compound & space group & case & method & remark & result \\
\hline
monoclinic (P21/c) Hf0.5Zr0.5O2 with Sc on 12.5% of the cation sites and compensating vacancies on 3.12% of the O sites & - & clamped to the polar phase's (001) plane at +2% biaxial strain, in its own lowest orientation, one quasi-random Hf14Zr14Sc4O62 cell & LDA & not checked against measurements & total energy relative to the ferroelectric orthorhombic (Pca2_1) film -66.3 meV per formula unit \\
pristine Mo(110) & - & band of the antisymmetric C-H stretch of CH3 bonded to N (2 modes per cell) at the reacting site before the step NMe2* + H* → HNMe2 (earlier: HNMe2 dissociates at a bond to H), computational cell 1.1 nm² in area & PBEsol & - & average length of the stretching bonds 1.109 Å \\
Ge dangling bond back-bonded to three Ge atoms, plus added OH, near the SiO$_2$/Ge(001) interface & - & 1.0 Å on the germanium side of interface no. 2 & HSE06 & one site in one model; its depth differs with its charge & total spin magnetisation in charge state 0 0.00 μB \\
glassy MgSiO$_3$ & - & reaction Mg-O + HCl → Mg-Cl + H-O of one molecule with one Mg-O bond, for a single typical 1.92 Å bond, target Mg 6-fold coordinated by O, leaving O attached to 1 Si and 2 Mg at 127° and 128° to the bond & r²SCAN+rVV10 & this method missed its lab check on reaction energies; a learned potential made the glass; other bonds change too; the search is unsure in glasses with a metal; the molecule falls apart with no barrier; includes a lasting rearrangement of the glass & energy of reaction from the separated gas molecule and glass, negative when energetically favored -0.04 eV \\
C$_2$H$_5$ adsorbed on Rh(111) with a precoverage of 3.0 PF$_3$ nm⁻² & - & slab area 1.01 × 10⁻¹⁴ cm² per cell & optB88-vdW//rev-vdW-DF2 & the same calculation in rev-vdW-DF2 missed its lab check on clean surfaces & E$_f$ (vs. CH$_4$(g), H$_2$(g)) 0.78 eV; change in adsorbate binding energy from the clean surface (positive = weakened, negative = strengthened) -0.12 eV \\
oxidation of the Ge–Si bond in the SiGe cluster model GeH$_2$(SiH$_3$)-SiH$_3$ by H$_2$O$_2$ in aqueous solution & - & 2 additional explicit water molecules, 1 M etchant, stepwise oxidation & ωB97M-V/SMD//B3LYP-D4 & this method missed its lab check; ωB97M-V's barriers for Ge and SiGe are far above those from measured etch rates & Gibbs free energy of activation ΔG‡ at 25 °C for the greatest climb from the reactants or any previously reached minimum 140.0 kJ mol⁻¹; log10 k (Eyring, per bond, k in s⁻¹, 25 °C, 1 M etchant) -11.7; log10 of the dilute-limit bimolecular TST rate constant per bond in M⁻¹ s⁻¹ at 25 °C -11.7 \\
2H polytype of MoS$_2$ (P63/mmc) with selenium replacing 6.25% of the sulfur (2.3×10²¹ dopant atoms per cm³) & - & bulk layered material, ordered neutral dopants, lattice constants fixed at pristine r2SCAN+rVV10 values, SOC neglected & r²SCAN on r²SCAN+rVV10 geometries & not checked against measurements & conduction band velocity normalized to the undoped band's at the level one electron per dopant would reach (corrected for the dopant array's band folding) 1.04; unfolded conduction band (CB) weight at the Fermi level for an electron density equal to the dopant density 98 %; Se character of the conduction band at the Fermi level corresponding to one electron per dopant 2.3 %; wavefunction weight of the undoped conduction band on the replaced atom, at the nominal Fermi level for one electron per impurity atom 1.8 % \\
bare bixbyite In2O3(111) & - & Hf atom (bonded to 4 N, and to O of the surface) of intact adsorbed Hf(NMe2)4, coverage 0.56 per nm² & HSE06 ΔSCF on r²SCAN+rVV10 geometries & not checked against measurements; less sure for a transition metal in a compound & Hf 4f7/2 binding energy shift relative to Hf bonded to 4 N in gas-phase Hf(NMe2)4 0.74 eV \\
a free-standing (101) film of 8 cation layers cut from polar orthorhombic (Pca21) HfO2 & - & polar axis c, with 1 HF taken up on each face per 36 Å² cell & LDA on r²SCAN+rVV10 geometries & not checked against measurements; includes the effect of the field from its faces' net charge; it may have no barrier to the lower form; only metastable & surface excess energy per unit area relative to the parent crystal and gaseous HF at 0 K, averaged over both sides 0.846 J m⁻²; energy above the monoclinic bulk (space group P21/c), with HF referenced to the free molecule at 0 K 288.9 meV per cation \\
β-Si$_3$N$_4$ & - & substitutional iron on the silicon site (FeSi), ground-state structure at each charge state q & HSE06 & the spin is unsure; not checked against measurements & defect relaxation volume for q = 0 7.5 Å^3 \\
cubic C & Fd-3m, No. 227 & substitutional lithium (LiC), charge 0, spin 3/2, about C3v symmetry, nucleus: C with 3 C at 1.48 Å and 1 Li at 1.74 Å, with the most spin & PBEsol on HSE06 geometries & - & carbon-13 contact hyperfine coupling 17.6 MHz; axial component b of the carbon-13 hyperfine tensor (A∥ = a + 2b) 18.7 MHz; Voronoi atomic spin population ρ 0.447 electrons \\
a-SiO$_2$ surface at a coverage of 4.1 OH/nm² & - & band of the Hf-N stretch of N bonded to two C and Hf (mixed with the rock of CH3 bonded to C; 2 modes per cell) at the reacting site after the step O-H* + O-Hf(NEtMe)3* → (O)2Hf(NEtMe)2* + HNEtMe (earlier: Hf(NEtMe)4 binds at O-H and loses NEtMe as HNEtMe), computational cell 1.5 nm² in area & r²SCAN+rVV10 & one small patch, and a learned potential made the glass; the product may have lower forms & relative contribution of the named vibration to the band 33 % \\
B3 AlAs & - & beryllium-vacancy pair (BeAl–VAs), charge 0, C3v symmetry, atom: the defect's Be, with 3 As as neighbours & r²SCAN & - & largest principal self-force constant with all other atoms frozen 9.34 eV/Å²; intermediate principal value of the onsite force-constant tensor Φ$_{ii}$ (all other atoms clamped) 9.34 eV/Å²; minimum principal value of the onsite force-constant tensor Φ$_{ii}$ (all other atoms clamped) 2.77 eV/Å² \\
ordered Hf$_{0.5}$Zr$_{0.5}$O$_2$ & Pc, No. 7 & substitutional lanthanum on the hafnium site (LaHf), total magnetization (μB): 3 for q = +2, 2 for q = +1 & DD-r²SCAN & the same atoms are lower as another defect; the spin is unsure; such values missed their lab check & vertical transition energy for radiative electron capture, initial charge state +2 4.21 eV \\
Au & Fm-3m & N migration by the interstitial mechanism & RPBE on rescaled r²SCAN geometries & the same calculation in r2SCAN missed its lab check on diffusivities & E$_m$ (3D diffusion, without ZPE) 0.64 eV; E$_m$ for 3D diffusion (incl. r2SCAN ZPE) 0.60 eV \\
zinc-blende GaAs & F-43m, No. 216 & substitutional cobalt on the gallium site (CoGa), charge state -1, total spin 3/2, approximate point group Td (-43m) & PBEsol on HSE06 geometries & - & total spin population on the As atoms 0.62 electrons; total spin population on the Co atoms 2.10 electrons; total spin population on the Ga atoms 0.27 electrons \\